Simulation summary

monoclinic HfO2 (No. 14), Hf-site Co, total magnetic moment 4 μB for q = +1 and 5 μB for q = 0, metastable configuration at q = +1 by HISS (remark: the same atoms are lower as another defect; may be a broken-symmetry spin state; such values missed their lab check) -> vertical emission energy if radiative (electron capture at charge +1) 4.33 eV